Calculated properties

formula  symmetry  system  method  remark  calculated E$_P$ at the smallest direct gap [eV]
KPrS$_2$  R$\bar{3}$m, rhombohedral  -  r2SCAN+rVV10  4f levels left out  1.79
Au$_3$GdO$_6$  I4$_1$/a, tetragonal  gap: HSE06, wavelength: 589, thickness: 500  r2SCAN  -  0.00
ordered KTe$_{0.5}$Se$_{0.5}$  P31m, trigonal  -  r2SCAN  -  0.02
Ag$_2$CdGeSe$_2$Te$_2$  C2, monoclinic  -  r2SCAN  -  1.71
DyHS  P6$_3$/mmc, hexagonal  -  r2SCAN+rVV10  4f levels left out  0.00
B$_6$LiSi  Cmce, orthorhombic  gap: HSE06, wavelength: 350, thickness: 500  r2SCAN+rVV10  -  1.26
fergusonite lanthanum orthoniobate  C2/c, monoclinic  -  r2SCAN  -  0.94
Ga$_6$S$_4$Se$_4$Te  Pmmn, orthorhombic  -  r2SCAN  -  0.15
ordered In$_{0.5}$Ga$_{0.5}$O  I4/mcm, tetragonal  -  r2SCAN  -  0.00
ordered W$_{0.52}$Mo$_{0.48}$Se$_{0.96}$S$_{1.04}$  P$\bar{6}$, hexagonal  gap: HSE06, wavelength: 589, thickness: 500  r2SCAN  -  0.00
GeSnTe$_5$Zn$_3$  R3m, rhombohedral  -  r2SCAN  -  2.74
monoclinic ZrO2  P21/c  -  r2SCAN  -  0.54
BeMgO$_8$Ti$_2$V$_2$  C222$_1$, orthorhombic  gap: HSE06, wavelength: 589, thickness: 30  r2SCAN+U  -  0.02
ordered Ga$_{0.5}$Al$_{0.5}$N  Pmc2$_1$, orthorhombic  gap: HSE06, wavelength: 589, thickness: 500  r2SCAN  -  8.27
AuPt$_2$Sb$_4$YZr$_2$  I$\bar{4}$2d, tetragonal  -  r2SCAN  -  0.00
InKP$_2$Sn  R3m, rhombohedral  -  r2SCAN  -  1.47
F$_{10}$Si$_3$  C2, monoclinic  -  r2SCAN  -  2.98
O$_3$SZr$_2$  P4/nmm, tetragonal  -  r2SCAN  -  0.00
In2TaNbO6  R3  -  r2SCAN  -  0.01
As$_3$CuHgK$_2$Si  Pm, monoclinic  -  r2SCAN  -  0.00